{"compound": "amorphous InGaZnO4", "system": "In atom (neighbours O at 2.08, 2.17, 2.18, 2.19 and 2.22 Å; nearest metal Zn at 2.92 Å; 2.35 Å from the defect) at an O vacancy (charge +1; the missing O was bonded to 2 In, 1 Ga and 1 Zn; nearest metals Ga at 1.7 Å, In at 2.4 Å, Zn at 2.6 Å, In at 2.8 Å and Zn at 3.2 Å)", "method": "HSE06 on r2SCAN geometries", "remark": "not checked against measurements; a learned potential made the glass; this method's Ga and In couplings were 30 to 70% too small in two measured radicals; the isotropic part lacks core polarization; this form is never the stable one in HSE06", "isotropic ¹¹⁵In hyperfine coupling [MHz]": 506, "principal ¹¹⁵In hyperfine value (smallest in size) [MHz]": 483, "principal ¹¹⁵In hyperfine value (middle in size) [MHz]": 485, "principal ¹¹⁵In hyperfine value (largest in size) [MHz]": 550}